DFT results

At the r²SCAN+D3(BJ) level, the neutral sulfur self-interstitial in TiSn3S4Se4 in #6 (24-atom cell, from the pure elements) shows a formation energy E_f of 0.71 eV. According to DFT-PBEsol, a neutral vacancy on the hafnium sublattice (site 2 of 3) in Hf3Ti2W3C4 in #156 (48-atom cell, from the pure elements) has a formation energy E_f of 4.74 eV. At the DFT (r2SCAN) level, a neutral vacancy on the copper sublattice in PtCu in #141 (32-atom cell, Pt-rich) shows a formation energy E_f of 1.10 eV. At the BEEF-vdW level, a neutral vacancy on the lanthanum sublattice (8-fold site) in La3InSn3 in #2 (28-atom cell, from the pure elements) (remark: doubtful: it includes the strain energy of another functional's geometry) shows a formation energy E_f of 2.45 eV. At the r²SCAN+rVV10 level, neutral rhodium on the manganese site in MnRh5Cu2 in #139 (32-atom cell, from the pure elements) shows a formation energy E_f of 0.78 eV. At the DFT-PBEsol level, a neutral Hf vacancy (site 4 of 4) in Hf7TiC8 in P4/mmm (32-atom cell, from the pure elements) shows a formation energy E_f of 9.46 eV. According to DFT (r2SCAN), the neutral hydrogen interstitial in Na3Ca3AlSb4 in #186 (44-atom cell, from the pure elements) (remark: doubtful) has a formation energy E_f of 1.16 eV. At the SOGGA level, neutral tellurium on the titanium site in Ti3Te in #223 (32-atom cell, Ti-rich) (remark: doubtful: it includes the strain energy of another functional's geometry) shows a formation energy E_f of 1.93 eV.